Compound, Symmetry, System, experiment, Method, Remark, Result
bare ruthenium(0001), -, "tetrakis(tert-butoxo)hafnium adsorbed on a full inhibitor layer of acetylacetone (enol) (bound by Hacac → C5H7O2* + ½ H2; 2.5 per nm²), less one molecule per cell,, 1.57 nm² periodic slab model", -, transition-state theory on r2SCAN+rVV10, not checked against measurements; with estimated vibrations, Arrhenius activation energy of molecular desorption (250 °C) 1.18 eV; log10 of the prefactor of molecular desorption in s⁻¹ (250 °C) 20.8; log10 of the rate constant of molecular desorption in s⁻¹ (150 °C) 6.8; log10 of the rate constant of molecular desorption in s⁻¹ (250 °C) 9.5; log10 of the rate constant of molecular desorption in s⁻¹ (350 °C) 11.3
gas-phase dissociation VMe3⁻ → VMe2 + CH3⁻, -, -, -, ωB97M-V//ωB97X-D3(BJ), not checked against measurements, dissociation energy at 0 K 3.32 eV
amorphous Ga-Zn mixed oxide with a molar Ga-to-Zn ratio of 1:1, -, "O atom (bonded to 2 Ga and 1 Zn; 3.82 Å from the defect) at interstitial H (charge -1; as a hydroxyl; nearest metals Ga at 2.4 Å, Zn at 2.4 Å, Ga at 2.7 Å, Ga at 2.8 Å and Ga at 2.8 Å)", -, DFT-r2SCAN, "such values missed their lab check; a learned potential made the glass; metals trap two of the electrons, and in HSE06 such forms are almost never as stable as charge +1; includes a lasting rearrangement of the glass", quadrupole coupling C_Q of ¹⁷O 3.86 MHz; field-gradient asymmetry η 0.42
P at a subsurface interstitial site of Al-terminated Al₃Ta(110), -, "1.4 P/nm², most stable site at a depth of 2.15–5 Å", -, rev-vdW-DF2, "this method missed its lab check on pure metals; metastable, as a structure with a displaced host atom lies over 1 eV lower", "absorption energy (P taken from gaseous PH3 minus 3/2 H2, negative if exothermic) 3.38 eV; energy relative to P on the surface 4.28 eV"
"Ga-doped Si₃Ge (P-4m2, 1.04% of Si sites substituted, 3.8×10²⁰ cm⁻³)", -, "ordered alloy, periodic array of neutral dopants, site beside 2 Si and 2 Ge, at the undoped r2SCAN lattice, site symmetry mm2, no spin-orbit coupling", -, TASK on r2SCAN geometries, "the same calculation in HSE06 missed its lab check; another form is close in energy, and other methods may prefer it", optical effective mass along c (undoped host with as many holes in rigid bands) 0.293 m_e; optical effective mass perpendicular to c (undoped host with as many holes in rigid bands) 0.296 m_e
α-cristobalite SiO₂(101) slab with single (Q3) silanols at a coverage of 4.9 nm⁻², -, "Mo atom (in C3H7Cl3MoO; bonded to O and 3 Cl, and to 2 O of the surface) of the adsorbed product of the step O-MoCl4* + iPrOH → O-MoCl3(OiPr)* + HCl (earlier: MoCl5 binds at O-H and loses Cl as HCl), adsorption density 0.61 nm⁻²", -, r2SCAN on r2SCAN+rVV10 geometries, the product may have lower forms, "Bader charge of Mo (ground state) 2.34 e; Bader charge of Mo (with the core hole, counting its charge) 2.06 e; local spin moment of Mo (ground state) 0.84 μB; local spin moment of Mo (with the core hole) 0.73 μB; adsorbate's gain of Bader electrons with the core hole (which overstates the charge transfer) 0.36"
the aqueous cleavage of the Si-Cl bond of Si(OH)3-Cl by water, -, "3 further explicit waters, in pure water, an alternative to the lowest path found, direct path with no adduct", -, r2SCAN-D4/SMD//B3LYP-D4, this method missed its lab check, Gibbs energy barrier at 25 °C (largest rise from the reactants or any minimum reached first) 41.6 kJ/mol
zinc-blende AlAs, -, "P at the As position (P_{As}), neutral defects, 1 × 10²⁰ cm⁻³, 300 K, RTA", -, HSE06 (partly with r2SCAN force constants) + T-matrix and Boltzmann transport, the same calculation in r2SCAN missed its lab check, phonon frequency (below which 50% of the heat is carried) 2.0 THz; phonon mean free path (below which 50% of the heat is carried) 370 nm
Ir(EtCp)(cod) adsorbed on Ir(111) precovered with 1.2 (EtCp) per nm², -, "1.61 nm² cell, cod: 1,5-cyclooctadiene", -, RPBE//rev-vdW-DF2, the same calculation in rev-vdW-DF2 missed its lab check on clean surfaces, adsorption energy (negative if bound) 0.84 eV
bare tungsten(110), -, "MoCl5 adsorbed on a full inhibitor layer of tris(dimethylamino)(methyl)silane (bound by SiMe(NMe2)3 → SiC5H15N2* + C2H6N*; 1.3 per nm²), less one molecule per cell,, 1.48 nm² surface unit cell, gas-phase pressure of 10 Pa", -, transition-state theory on r2SCAN+rVV10, not checked against measurements; with estimated vibrations, "log10 of the equilibrium fractional coverage by the intact molecule, ignoring reactions (400 °C) 0.0"
Te interstitial inside the layer of free-standing monolayer 2H-WTe₂, -, -, -, rev-vdW-DF2, such values missed their lab check, transition level above valence band (+2/+1) -0.30 eV; transition level below conduction band (+2/+1) 1.40 eV; transition level relative to the vacuum level (+2/+1) -5.20 eV
fluorinated α-Al₂O₃(0001) with 15.3×10¹⁴ F/cm², -, "reaction Al* + 3 F* + 3 HCOOH(g) → Al vacancy + Al(HCOO)3(g) + 3 HF(g) at a top Al atom (originally bonded to 3 O and 3 F), in-plane supercell area: 1.37 nm2", -, ωB97M-V//r2SCAN+rVV10, r2SCAN+rVV10 missed its lab check on which materials etch, overall reaction energy per atom removed 4.48 eV
clean (110) surface of molybdenum, -, "C atom (in CH3Al; bonded to 3 H and Al) of the adsorbed product of the step AlMe2* → AlMe* + Me* (earlier: AlMe3 monomer dissociates at its bond to Me), adsorption density 0.89 nm⁻²", -, r2SCAN ΔSCF on r2SCAN+rVV10 geometries, "its lab check passed, but had no case like this; the product may have lower forms; a charge-transfer final state, so the main line may lie higher", "core-level C 1s binding energy (from the Fermi level, calibrated to one measured line) 283.54 eV"
W5Si3-type V₅Si₃, -, -, formation enthalpy = -94 kcal/mol (298 K), RPBE//rev-vdW-DF2, -, energy of formation -0.57 eV/atom
wurtzite AlN with Mg on 8.33% of the cation sites and Zr on 8.33% of the cation sites, -, "(0001) film at +2% biaxial strain, one quasi-random Al40Mg4Zr4N48 cell", -, r2SCAN+rVV10, -, volume per cation site 22.34 Å³; c/a ratio 1.520; mean internal parameter u 0.3939; mean in-plane stress (positive if tensile) 7.4 GPa
initially clean (101̄0) surface of GaN after 1.0 N per nm² have each been replaced by 3 Cl, -, "removal of one surface atom as GaCl3(g), in-plane supercell area: 0.99 nm2", -, HSE06//r2SCAN+rVV10, not checked against measurements; an upper bound, "removal energy (at the easiest site found, with any ligands taken from the surface) 4.93 eV"
monoclinic HfO₂, P2₁/c, "S at the O position (S_{O}), charge +3, spin 1/2, on the O site with 3 Hf at a mean 2.08 Å, about C1 symmetry, nucleus: O with 1 S at 1.98 Å and 3 Hf at 2.12 to 2.20 Å, 1.98 Å from the atom with the most spin", -, DFT-HSE06, this charge is never the stable one, isotropic ¹⁷O hyperfine coupling a -39.4 MHz; axial ¹⁷O hyperfine coupling b (A∥ = a + 2b) -24.0 MHz; quadrupole coupling eQVzz/h of ¹⁷O -4.75 MHz; field-gradient asymmetry η 0.14; net spin on the atom (in its Voronoi cell) 0.146 electrons; net s spin on the atom (in its PAW sphere) 0.005 electrons
oxygen vacancy in amorphous indium–gallium–zinc oxide (In:Ga:Zn atomic ratio 4:2:3), -, model 5 (168 atoms/cell), -, DD-PBE0 + transition-state theory with r2SCAN prefactors, a learned potential made the glass; not checked against measurements, "log10 of the defect's diffusivity in cm²/s (charge +2, at 100 °C) -22.2; log10 of the defect's diffusivity in cm²/s (charge +2, at 200 °C) -17.7; log10 of the defect's diffusivity in cm²/s (charge +2, at 300 °C) -14.7; log10 of the defect's diffusivity in cm²/s (charge +2, at 400 °C) -12.7"
aqueous Ge–N bond scission via acid hydrolysis with H₃O⁺ in a Ge(OH)₃-NH₂ cluster representing the oxidized surface of germanium nitride, -, "microsolvated by 3 extra waters, 1 mol/L etchant, associative route", -, r2SCAN-D4/SMD//B3LYP-D4, this method missed its lab check, "Gibbs energy barrier at 25 °C (largest rise from the reactants or any minimum reached first) 45.0 kJ/mol; log10 of the Eyring rate per bond in s⁻¹ (25 °C, 1 mol/L of etchant) 4.9"
"amorphous Si2N2O with 1.7 NH2, 3.4 OH and 3.4 NH per nm²", -, "(dimethylamino)trimethylsilane adsorbed, 1.18 nm² cell", -, r2SCAN+rVV10, not checked against measurements; one patch of a glass that a learned potential made; the slab has a lower form, molecular adsorption energy (negative if bound) -0.81 eV
polar orthorhombic (space group No. 29) ZrO₂ co-substituted with Al (12.5% of cation sites) and Si (6.25% of cation sites) plus compensating O-site vacancies (3.12% of O sites), -, "zero stress, single Zr₂₆Al₄Si₂O₆₂ SQS, single domain, axis 1 ∥ long axis, axis 3 ∥ P (fluorite reference)", -, DFT-PBEsol, not checked against measurements; the polar phase is strongly distorted, "piezoelectric constant d33,f of a clamped film (along c) -4.56 pm/V"
gaseous Hf(MeCp)Me(OMe), -, name: methoxo(methyl)(methylcyclopentadienyl)hafnium, -, ωB97M-V//ωB97X-D3(BJ), -, Hf 5d share of the orbital emptied by vertical ionization 65 %; Hf 6s share of the orbital emptied by vertical ionization 24 %; C 2p share of the orbital emptied by vertical ionization 6 %; share of the orbital emptied by vertical ionization that lies outside the free atoms' occupied shells 5 %; root-mean-square radius of the orbital emptied by vertical ionization 1.7 Å
a-InGaZnO₄ cooled at a rate of 3 × 10¹² K/s, -, "Zn atom (neighbours O at 1.87, 1.89 and 1.97 Å; nearest metal Ga at 2.95 Å; 2.3 Å from the defect) at an O vacancy (charge +2; the missing O was bonded to 1 In, 1 Ga and 1 Zn; nearest metals Zn at 2.3 Å, Zn at 2.8 Å, Ga at 3.0 Å, Ga at 3.0 Å and In at 3.2 Å)", -, r2SCAN ΔSCF, "not checked against measurements; a learned potential made the glass; without the cell's charged background, about 0.2 eV higher per unit of positive charge", core-level Zn 2p binding-energy shift (relative to its element's mean in the defect-free film) 1.18 eV
gas-phase reaction PCl2I → PCl2 + I, -, -, -, PBE0-D3(BJ), -, P-I distance to the leaving ligand in the reactant 2.451 Å; total Wiberg-Mayer bond order to the leaving ligand 0.99; relaxed force constant of the bond that breaks 158 N/m; Bader charge on the leaving ligand in the reactant -0.14 e; electronic dissociation energy to unrelaxed fragments 220 kJ/mol
amorphous 10:1:1 indium-gallium-zinc oxide, -, "12 non-hydroxyl O atoms (those within 4 Å of the defect) at interstitial H (charge -1; as a hydroxyl; nearest metals In at 2.6 Å, Ga at 2.7 Å, In at 2.7 Å, In at 2.7 Å and In at 2.8 Å)", -, DFT-r2SCAN, "not checked against measurements; a learned potential made the glass; it may ionize in a larger cell; metals trap two of the electrons, and in HSE06 such forms are almost never as stable as charge +1; without the cell's charged background, about 0.2 eV higher per unit of positive charge", mean initial-state O 1s binding-energy shift (relative to the same atoms without the defect) 0.07 eV
reaction CH3C(CH2)C(CH3)CH3* → dmbd* + H* on Ru/Si-terminated CsCl-type RuSi(110), -, "dmbd: 2,3-dimethylbutadiene", -, harmonic transition-state theory on rev-vdW-DF2, this method missed its lab check on barriers, "log10 of the forward rate constant in s⁻¹ (200 °C) 7.2; log10 of the forward rate constant in s⁻¹ (300 °C) 8.3; log10 of the forward rate constant in s⁻¹ (400 °C) 9.0; log10 of the backward rate constant in s⁻¹ (300 °C, per site at unit coverages) 7.3"
amorphous Ga-Zn mixed oxide with a molar Ga-to-Zn ratio of 5:1, -, "O atom (bonded to 4 Ga; 3.63 Å from the defect) at interstitial H (charge -1; as H on metal; nearest metals Ga at 1.6 Å, Ga at 2.5 Å, Ga at 2.8 Å, Ga at 3.0 Å and Ga at 3.3 Å)", -, DFT-r2SCAN, such values missed their lab check; a learned potential made the glass; usually not the lowest form at this charge, quadrupole coupling C_Q of ¹⁷O 2.27 MHz; field-gradient asymmetry η 0.53
β-Si₃N₄, -, "Ta at the Si position (Ta_{Si}), N↑ − N↓ equivalent to 0 μB at q = -1 and 1 μB at q = -2", -, DFT-r2SCAN, the spin is unsure; such energies were too low in their lab check, vertical photoionization energy (electron release from charge -2) 1.26 eV; vertical emission energy if radiative (hole capture at charge -2) 3.73 eV
TiN(001)/a-HfO₂/a-SiO₂/TiN(001) with 1.7 nm⁻² of excess O, -, Ti atom (bonded to 5 N at 1.91 to 2.21 Å; 2.0 Å from the defect's centre; in the electrode's outer plane against the amorphous HfO2) at an O vacancy (2.1 Å into the amorphous HfO2 from the electrode's outer plane) in a stack, -, r2SCAN ΔSCF, atoms' shifts narrowly missed their lab check; one small model of the interface; includes a wider rearrangement of the stack; atoms move off their sites, core-level Ti 2p binding-energy shift (relative to the same atom without the defect) -0.06 eV
bare Cu(111), -, "reaction HfCp(NMe2)3 → Hf(C5H5)(NMe2)2* + NMe2* (HfCp(NMe2)3 = (cyclopentadienyl)tris(dimethylamido)hafnium) at a full inhibitor layer of hexanethiol (bound by HexSH → C6H13S* + ½ H2; 6.1 per nm²), less one molecule per cell,, 1.48 nm² cell, gas at 10 Pa", -, transition-state theory on r2SCAN+rVV10, "not checked against measurements; a lower path may exist; a surface atom is drawn up, over an unknown barrier; from a constrained structure, not a true saddle; the final products' energy is unknown; the inhibitors move aside, over an unknown barrier; with estimated vibrations", "log10 of the net rate per site in s⁻¹, ignoring competing reactions (150 °C) -88.2; log10 of the net rate per site in s⁻¹, ignoring competing reactions (250 °C) -72.4; log10 of the net rate per site in s⁻¹, ignoring competing reactions (350 °C) -61.6"
organosilicate glass (SiCOH) with 25% of the bridging O atoms replaced by CH₂ (Si₃₂C₁₆O₄₈H₃₂ supercell), -, one NH3 molecule, -, r2SCAN on r2SCAN+rVV10 geometries, "not checked against measurements; the glass is a bond-switching model; in some cells a lower path may be missing, or the top is approximate, as no saddle converged, or what the saddle joins is unconfirmed", "barrier to permeation (highest point of the easiest path through the glass, relative to the free gas, median over 5 cells) 0.51 eV; barrier to diffusion (highest point of the easiest path through the glass, relative to the lowest site, median over 5 cells) 0.80 eV"
"aqueous HF + H₃O⁺ etch step on an oxidized Ti nitride surface (cluster Ti(OH)₃-NHTi(OH)₃, Ti-N bond broken)", -, "3 extra explicit H2O, [preassociated etchant] = 1 M, via initial coordination of the entering group to the metal", -, r2SCAN-D4/SMD//B3LYP-D4, "this method missed its lab check; the change with temperature is unreliable; the metal has fewer neighbors than in many solids, so may react far more easily than its film; the metal may hold too few waters; ωB97M-V's barriers on metals are below measured ones; forms with a further bridge, which can be much lower, were left out", "log10 of the Eyring rate per bond in s⁻¹ (80 °C, 1 mol/L of preassociated etchant) 10.6"